Rh-In-Sn compound Rh2In2Sn (P4/mbm, No. 127) by r²SCAN -> electronic DOS at the Fermi energy 0.41 per eV per atom
BaCu(SeO3)2 (C2/c) by r²SCAN -> compression modulus 43 GPa